| Formula | Symmetry | Case | Theory | min. optical phonon freq. at Γ (imag. as negative) [cm-1] |
|---|---|---|---|---|
| Zn2GaSc3O8 | R-3m | - | MACE-MPA-0 (machine-learned potential) | 100.5 |
| HgPbSe2 | P4/mmm | - | vdW-DF2 | 16.46 |
| GaInP2 | P-4m2 | in the unit cell of InGaAs2 | r²SCAN+rVV10+SOC | 88.79 |
| Cd2AsCl | P3m1 | at 1.5 GPa | PBE+D3(BJ) | 18.89 |
| β-gallium selenide | P63/mmc | - | PBE+D3(BJ) | 20.75 |
| Ti2MnFe | P4/mmm | +0.75% biaxial strain in the (001) plane | GGA-PBE | 156.2 |
| CuMg5O6 | Cmmm | - | MACE-MPA-0 (machine-learned potential) | 168.4 |
| Ge3Pd8Si | P-6m2 | - | MACE-MPA-0 (machine-learned potential) | -59.26 |